Ru + Sb system (two neutral atoms in free space), putative electronic ground state by scalar-relativistic r2SCAN -> highest occupied orbital energy (0.8 Å apart) -3.71 eV, highest occupied orbital energy (0.9 Å apart) -4.97 eV, highest occupied orbital energy (1 Å apart) -5.45 eV, highest occupied orbital energy (1.1 Å apart) -5.18 eV, highest occupied orbital energy (1.2 Å apart) -4.70 eV, highest occupied orbital energy (1.3 Å apart) -3.70 eV
P + Tl system (two neutral atoms in free space), putative electronic ground state by scalar-relativistic r2SCAN -> highest occupied orbital energy (2 Å apart) -5.38 eV, highest occupied orbital energy (2.2 Å apart) -5.04 eV, highest occupied orbital energy (2.4 Å apart) -4.72 eV
Cu + Mo system (two neutral atoms in free space), putative electronic ground state by scalar-relativistic r2SCAN -> highest occupied orbital energy (1.3 Å apart) -3.59 eV, highest occupied orbital energy (1.4 Å apart) -4.12 eV, highest occupied orbital energy (1.5 Å apart) -4.10 eV, highest occupied orbital energy (1.6 Å apart) -4.13 eV, highest occupied orbital energy (1.8 Å apart) -4.23 eV, highest occupied orbital energy (2 Å apart) -4.34 eV
Na + Br system (two neutral atoms in free space), putative electronic ground state by scalar-relativistic r2SCAN -> highest occupied orbital energy (0.2 Å apart) -4.60 eV, highest occupied orbital energy (0.25 Å apart) -3.93 eV, highest occupied orbital energy (0.3 Å apart) -2.92 eV, highest occupied orbital energy (0.35 Å apart) -3.62 eV, highest occupied orbital energy (0.4 Å apart) -3.87 eV, highest occupied orbital energy (0.45 Å apart) -4.38 eV
an isolated pair of neutral Be and P atoms, lowest electronic state found by scalar-relativistic r2SCAN -> highest occupied orbital energy (1.3 Å apart) -5.94 eV, highest occupied orbital energy (1.4 Å apart) -5.88 eV, highest occupied orbital energy (1.5 Å apart) -5.60 eV, highest occupied orbital energy (1.6 Å apart) -5.38 eV, highest occupied orbital energy (1.8 Å apart) -5.06 eV
isolated Cr⁰–Cr⁰ atom pair, putative electronic ground state by scalar-relativistic r2SCAN -> highest occupied orbital energy (0.5 Å apart) -3.87 eV, highest occupied orbital energy (0.6 Å apart) -4.47 eV, highest occupied orbital energy (0.7 Å apart) -4.31 eV, highest occupied orbital energy (0.8 Å apart) -4.12 eV, highest occupied orbital energy (0.9 Å apart) -4.03 eV, highest occupied orbital energy (1 Å apart) -3.97 eV
Co + Sn system (two neutral atoms in free space), putative electronic ground state by scalar-relativistic r2SCAN -> highest occupied orbital energy (0.7 Å apart) -4.94 eV, highest occupied orbital energy (0.8 Å apart) -5.77 eV, highest occupied orbital energy (0.9 Å apart) -5.22 eV, highest occupied orbital energy (1 Å apart) -5.30 eV, highest occupied orbital energy (1.1 Å apart) -5.45 eV, highest occupied orbital energy (1.2 Å apart) -4.23 eV
Si + Zn system (two neutral atoms in free space), putative electronic ground state by scalar-relativistic r2SCAN -> highest occupied orbital energy (0.2 Å apart) -3.31 eV, highest occupied orbital energy (0.25 Å apart) -4.45 eV, highest occupied orbital energy (0.3 Å apart) -4.36 eV, highest occupied orbital energy (0.35 Å apart) -4.27 eV, highest occupied orbital energy (0.4 Å apart) -6.86 eV, highest occupied orbital energy (0.45 Å apart) -6.68 eV
an isolated pair of neutral Be and Ti atoms, lowest electronic state found by scalar-relativistic r2SCAN -> highest occupied orbital energy (0.07 Å apart) -3.41 eV, highest occupied orbital energy (0.1 Å apart) -3.97 eV, highest occupied orbital energy (0.125 Å apart) -3.37 eV, highest occupied orbital energy (0.15 Å apart) -2.77 eV, highest occupied orbital energy (0.2 Å apart) -2.29 eV, highest occupied orbital energy (0.25 Å apart) -2.20 eV
Ne + Kr system (two neutral atoms in free space), putative electronic ground state by scalar-relativistic r2SCAN -> highest occupied orbital energy (1 Å apart) -3.69 eV, highest occupied orbital energy (1.1 Å apart) -3.62 eV, highest occupied orbital energy (1.2 Å apart) -3.59 eV, highest occupied orbital energy (1.3 Å apart) -3.67 eV, highest occupied orbital energy (1.4 Å apart) -4.00 eV, highest occupied orbital energy (1.5 Å apart) -4.64 eV
H + Sr system (two neutral atoms in free space), putative electronic ground state by scalar-relativistic r2SCAN -> highest occupied orbital energy (1.2 Å apart) -2.95 eV, highest occupied orbital energy (1.3 Å apart) -2.92 eV, highest occupied orbital energy (1.4 Å apart) -2.93 eV, highest occupied orbital energy (1.5 Å apart) -2.96 eV, highest occupied orbital energy (1.6 Å apart) -3.00 eV
Ar + Zn system (two neutral atoms in free space), putative electronic ground state by scalar-relativistic r2SCAN -> highest occupied orbital energy (3 Å apart) -5.95 eV, highest occupied orbital energy (3.25 Å apart) -6.06 eV, highest occupied orbital energy (3.5 Å apart) -6.13 eV